At the DFT (r2SCAN) level, the (001) facet of Y₅Rh₂O₁₂ (C2/m) (outermost layer Y, subsurface 2 O) shows a vacuum work function of 2.2 eV.